First-principles data

HSE06 gives the (11-20) surface of BaSr2Mg2In2 [R-3m] (7.8 Å film) a calculated band gap of 0.00 eV.
MS0 gives the (110) surface of H6Rb3Rh [Fm-3m, #225] (t_film = 12.2 Å) a calculated band gap of 2.55 eV.
HISS gives the (100) surface of La2NiY [Pnma, #62] (t_film = 10.4 Å) a calculated band gap of 0.00 eV.
HSE06 gives MoNb2Ti4 [P-1, #2] a calculated band gap of 0.00 eV.
HSE06 gives the (11-20) surface of NaLuPo2 [R-3m] (8.8 Å film) a calculated band gap of 1.95 eV.
TM gives YCo2Ga2 [P4/nmm] a calculated band gap of 0.00 eV.
MS0 predicts that KPrS2 [R-3m, #166] has a calculated band gap of 0.22 eV.
HSEsol+SOC gives the (110) surface of GeSi3 [I-42d] (3.9 Å film, hydrogen-capped) a calculated band gap of 2.81 eV.